Computed values

MACE-MPA-0+D3(BJ) (machine-learned potential) predicts that ilmenite-type magnesium metagermanate [R3̄] (under biaxial strain of -3% in the (101̄0) plane) has a lowest zone-center optical phonon frequency (negative if imaginary) of 196.6 cm^-1.
DFT-PBEsol predicts that anti-CdI2-type dititanium oxide [P3̄m1] (-2% uniaxial deformation along [11̄00]) has a lowest zone-center optical phonon frequency (negative if imaginary) of 162.4 cm^-1.
PBEsol+D3 gives SrCaS₂ [R3̄m] a lowest zone-center optical phonon frequency (negative if imaginary) of 136.1 cm^-1.
DFT (LDA) predicts that Ba₂GaAl [R3m] has a VRH shear modulus G of 8.22 GPa, a Hill Young's modulus EH of 22.11 GPa, an elastic modulus C11 of 63.06 GPa, an elastic modulus C12 of 18.31 GPa, an elastic modulus C13 of 6.77 GPa and an elastic modulus C33 of 35.32 GPa.